First-principles data

When the gas-phase reaction MeCpH → MeCp + H (MeCpH: 1-methylcyclopentadiene) is calculated with PBE0-D3(BJ), the ΔH_rxn at 298 K is 322.9 kJ/mol and the reaction entropy change, ΔSr, at 298 K and 1 bar is 123 J/(mol K).
When the gas-phase reaction SiH3Cl → SiH3 + Cl is calculated with r2SCAN-D4//PBE0-D3(BJ) (remark: not checked against measurements), the ΔH_rxn at 298 K is 442.6 kJ/mol.
When the gas-phase reaction Al(acac)3 + HF → AlF(acac)2 + Hacac (acac: acetylacetonato) is calculated with r2SCAN-D4//PBE0-D3(BJ) (remark: not checked against measurements), the heat of reaction at 298 K (ΔH, negative if exothermic) is 16.6 kJ/mol.
We ran ωB97M-V//PBE0-D3(BJ) on the gas-phase reaction IrO2 → Ir + O2 (remark: not checked against measurements; unsure, as CCSD(T) disagrees; spin-orbit coupling is treated only roughly) and found that its ΔH_rxn at 298 K is 418.7 kJ/mol.